- Zr2N2S (space group P63/mmc): r2SCAN meta-GGA calculated direct gap Eg^dir 1.97 eV
- orthorhombic BaTeS3 (space group Pnma), N_S center, Wyckoff position 8d at (0.12, 0.51, 0.84): r2SCAN+rVV10 with HSE06 band edges number of singly occupied orbitals in the +3 charge state 0.00, number of singly occupied orbitals in the +2 charge state 1, number of singly occupied orbitals in the 0 charge state 1, number of singly occupied orbitals in the -1 charge state 0.00
- Aurivillius-phase CaBi2Ta2O9 (space group Cmc21), Mn_Ta center: r2SCAN with HSE06 band edges (remark: further charges may be stable) number of singly occupied orbitals in the +1 charge state 1, number of singly occupied orbitals in the -1 charge state 3, number of singly occupied orbitals in the -2 charge state 4, number of singly occupied orbitals in the -3 charge state 5
- (11-1)-oriented monoclinic CuAlSeS surface (space group Cc), top layer S, then Al and, on the other side, top layer Cu, then S: r2SCAN meta-GGA surface energy γ̄ (mean of top and bottom surfaces) 0.58 J/m², mean tensile surface stress averaged over in-plane directions -0.4 N/m
- (101)-oriented orthorhombic NdPS surface (space group Pnma), top layer Nd, then Nd and S: r2SCAN meta-GGA surface energy 0.66 J/m²
- SrCd2As2 (space group P-3m1), (0001) surface, ending in Cd over As, from the bulk band edges: HSE06 hybrid DFT ionization potential (IP) 4.27 eV
- (001)-oriented monoclinic BaNi2S4 surface (space group P21/m), top layer a half-occupied layer of BaS, then S, from the bulk band edges: r2SCAN meta-GGA electron affinity (EA) 3.58 eV
- (11-21)-oriented hexagonal Sc3Ru3GeP2 surface (space group P-62m), top layer RuGe, then Sc and, on the other side, top layer 2 P, then 2 Sc: r2SCAN meta-GGA surface energy γ̄ (mean of top and bottom surfaces) 1.85 J/m², mean tensile surface stress averaged over in-plane directions 1.5 N/m
- (001)-oriented monoclinic SbOCl surface (space group P21/c), top layer SbO, then Cl: r2SCAN meta-GGA surface energy 0.27 J/m²
- VMoO5 (space group P4/n), (101) surface, ending in half a plane of O over O, half a plane of O and Mo: r2SCAN+rVV10 sphere-integrated magnetisation of the outermost vanadium atoms 0.59 μB
- half-Heusler ZrCoBi, Te_Bi center, in the growth regime where the defect forms most readily: r2SCAN with HSE06 band edges (remark: further charges may be stable) ΔHf (EF = E_VBM + Eg/2) -0.13 eV
- BN (space group F-43m), O on N's site next to a vacancy of N: HSE06 hybrid DFT (remark: O_N–v_N can rearrange into a lower defect; v_N can rearrange into a lower defect) Eb (energy released on pairing) for Fermi energy at the valence band edge -1.86 eV, Eb (energy released on pairing) for Fermi energy at mid-gap -0.73 eV, Eb (energy released on pairing) for Fermi energy at the conduction band edge 1.80 eV, Eb (energy released on pairing) for neutral defects 3.27 eV
- (010)-oriented monoclinic Sc2NiSi2 surface (space group C2/m), top layer Sc2NiSi2, then Sc2NiSi2: r2SCAN meta-GGA change in distance of the outermost Sc atoms from the slab midplane on relaxation -0.07 Å, change in distance of the outermost Ni atoms from the slab midplane on relaxation -0.18 Å
- andalusite (Al2SiO5), Cl_O center, 4g (0.42, 0.64, 0): r2SCAN with HSE06 band edges (+/-) level relative to the valence band maximum 4.69 eV, (+/-) level's depth below the conduction band minimum 2.14 eV
- (210)-oriented tetragonal La2IrO5 surface (space group I4/m), top layer LaO, then IrO3: r2SCAN meta-GGA change in distance of the outermost O atoms from the slab midplane on relaxation -0.09 Å
- tetragonal Ba6Fe25S27 (space group P-4m2): r2SCAN meta-GGA net magnetization 0.41 Bohr magnetons per atom